Within r2SCAN, AlDyB<sub>4</sub> (Pbam) is found to have a volumetric mass density of 6.34 g/cm^3, a formation energy with respect to competing phases of 8 meV/atom and a density of states at the Fermi level of 0.12 per eV per atom. Within r2SCAN, BeV4Se7S (R3m) is found to have a volume per atom of 19.5 Å^3/atom. GeRuS (Pmn2<sub>1</sub>) was studied in r²SCAN+rVV10, where its volumetric mass density equals 7.21 g/cm^3, its formation energy with respect to competing phases equals 20 meV/atom and its cohesive energy equals 5.12 eV per atom. Sn<sub>4</sub>ZnNa<sub>2</sub>Ge (I-42d) was studied in r2SCAN, where its ΔH<sub>f</sub> equals -0.16 eV per atom. Bi<sub>3</sub>Te (P-3m1) was studied in r²SCAN+rVV10, where its volume per atom equals 34.1 Å^3/atom. The (31-1) face of GaPt<sub>2</sub>Pd<sub>8</sub> (C2/m) was studied in r2SCAN, where its γ<sub>surf</sub> equals 1.75 J m⁻². Within r2SCAN, kesterite-type ZnAg<sub>2</sub>GeSe<sub>4</sub> is found to have a magnetic moment per atom of 0.00 μ_B/atom. Within r2SCAN, VF2 (P42/mnm) is found to have a highest magnetic moment on any atom of 2.26 μB, a saturation magnetisation μ_0M_s of 0.00 T and an E(lowest non-FM order) − E(FM) of -8 meV per magnetic atom. Within r2SCAN, lithium zirconium nitride (P-3m1) is found to have a volume per atom of 10.1 Å^3/atom. Within HSE06, Cu<sub>3</sub>SrO<sub>4</sub> (Pm-3n) is found to have a calculated minimum direct band gap of 2.65 eV, a volumetric mass density of 6.21 g/cm^3 and a formation energy with respect to competing phases of 88 meV/atom. PtAl2V2Te7 (P-3m1) was studied in r²SCAN+rVV10, where its shear modulus of elasticity equals 19 GPa and its Young's modulus equals 48 GPa. Within r²SCAN+rVV10, Be<sub>7</sub>ZnCd<sub>2</sub>Te<sub>10</sub> (P1) is found to have a volume per atom of 25.0 Å^3/atom. CuLuO<sub>2</sub> (R-3m) was studied in r2SCAN, where its ΔH<sub>f</sub> equals -2.57 eV per atom. Within r2SCAN, Sn<sub>2</sub>MoNb<sub>4</sub>Ti (Pm) is found to have a shear modulus of elasticity of 44 GPa and a Young's modulus of 122 GPa. Within r2SCAN, the (130) face of NbSc<sub>2</sub>C<sub>3</sub> (Immm) is found to have a γ<sub>surf</sub> of 1.51 J m⁻². Within Boltzmann equation in PET-MAD, on a structure that the potential relaxed and DFT didn't, TiGe<sub>2</sub>O<sub>6</sub> (P4<sub>2</sub>/mnm) (temperature: 300) is found to have an orientationally averaged κ<sub>ph</sub> at room temperature from the BTE with MLIP force constants of 19.86 W/m-K, a lattice contribution to the thermal conductivity at room temperature, maximum over all directions (Boltzmann transport, machine-learnt potential) of 23.98 W/m-K, a lowest directional lattice thermal conductivity at room temperature from the Boltzmann transport equation with a machine-learning interatomic potential of 17.81 W/m-K, a ratio of κ<sub>L</sub> along the most conductive direction to that along the least conductive at room temperature (Boltzmann transport, ML interatomic potential) of 1.35, an isotropic average of κ<sub>l</sub> at room temperature in the absence of isotopic disorder (MLFF-based Boltzmann transport calculation) of 20.29 W/m-K and a mode-averaged relative phonon linewidth ⟨Γ/ω⟩ (MLFF + BTE, 300 K) of 1.52 %. The (11-23) face of Zn<sub>15</sub>Li<sub>2</sub>Na<sub>2</sub> (R-3m) was studied in r2SCAN, where its γ<sub>surf</sub> equals 0.87 J m⁻². SnGa<sub>4</sub>Te<sub>9</sub> (P4) (temperature: 300) was studied in Boltzmann equation in PET-MAD, on a structure that the potential relaxed and DFT didn't, where its orientationally averaged κ<sub>ph</sub> at room temperature from the BTE with MLIP force constants equals 1.62 W/m-K, its lattice contribution to the thermal conductivity at room temperature, maximum over all directions (Boltzmann transport, machine-learnt potential) equals 2.21 W/m-K, its lowest directional lattice thermal conductivity at room temperature from the Boltzmann transport equation with a machine-learning interatomic potential equals 1.32 W/m-K, its ratio of κ<sub>L</sub> along the most conductive direction to that along the least conductive at room temperature (Boltzmann transport, ML interatomic potential) equals 1.67, its isotropic average of κ<sub>l</sub> at room temperature in the absence of isotopic disorder (MLFF-based Boltzmann transport calculation) equals 1.64 W/m-K and its mode-averaged relative phonon linewidth ⟨Γ/ω⟩ (MLFF + BTE, 300 K) equals 1.61 %. Within r2SCAN, RaTl<sub>4</sub>Se<sub>7</sub> (Pmn2<sub>1</sub>) is found to have a shear modulus of elasticity of 7 GPa and a Young's modulus of 20 GPa. Be<sub>2</sub>Ni<sub>2</sub>P (P3m1) was studied in r2SCAN, where its ΔH<sub>f</sub> equals -0.43 eV per atom. Within r2SCAN, Se<sub>16</sub>S<sub>2</sub> (P-1) is found to have a ΔH<sub>f</sub> of 0.03 eV per atom. Within Boltzmann equation in r²SCAN, with Mg's mass set to 9, Bi<sub>2</sub>Mg<sub>2</sub>Ca (P-3m1) (temperature: 300, grain: 50, mass of: Mg, mass: 9.0) is found to have a relative coherence contribution to the lattice thermal conductivity at room temperature (BTE, r2SCAN, one element's mass changed) of 1.30 %, a r2SCAN BTE 4ph share of heat-carrying phonon scattering at room temperature with mass substitution on one element of 12.7 %, a κ-weighted median phonon MFP at room temperature with mass substitution on one element (Boltzmann transport, r2SCAN meta-GGA) of 63.0 nm, a κ<sub>ph</sub>,a (300 K, r2SCAN BTE, modified mass for one atomic species) of 5.25 W/m-K, a b-axis lattice thermal conductivity at room temperature (BTE, r2SCAN) with the atomic mass of one element changed of 5.25 W/m-K and a κ<sub>ph</sub> ∥ c (300 K, phonon BTE, DFT-r2SCAN, modified mass for one element) of 5.45 W/m-K. Within DD-RSH-CAM with spin-orbit coupling, CsLaIn4I8 (I-4) is found to have a calculated smallest vertical gap relative to the band gap E<sub>g</sub>, both from DD-RSH-CAM of 0.18 eV. PtNiO<sub>3</sub> (R3c) was studied in r2SCAN, where its magnetic moment per atom equals 0.00 μ_B/atom.